Q: What does DFT (PBEsol) give for Nb3Co2NiSi3 (space group P3m1) (-1% strain applied along the [0001] axis)?
A: The reflectance at 589 nm is 52.90 %, the refractive index at 589 nm is 4.842, the extinction coefficient at 589 nm is 2.645, the refractive index at 193 nm is 1.432 and the extinction coefficient at 193 nm is 2.625.

Q: What does DFT (PBEsol) give for Hf2VSi2 (space group P4/mbm)?
A: The reflectance at 589 nm is 50.59 %, the refractive index at 589 nm is 3.207, the refractive index at 193 nm is 2.129 and the extinction coefficient at 193 nm is 2.500.

Task: estimate the hybrid DFT (HSE06) result for CdZn3O4 (space group P-4m2) (-0.75% biaxial strain parallel to (001)).
Answer: reflectance at 589 nm 13.64 %, refractive index at 589 nm 2.103, extinction coefficient at 589 nm 0.334, refractive index at 193 nm 1.867 and extinction coefficient at 193 nm 0.355

Q: What does DFT (PBEsol) give for Ge2SeS3 (space group Pmc2_1)?
A: The reflectance at 589 nm is 48.90 %, the extinction coefficient at 589 nm is 2.114, the refractive index at 193 nm is 1.241 and the extinction coefficient at 193 nm is 2.321.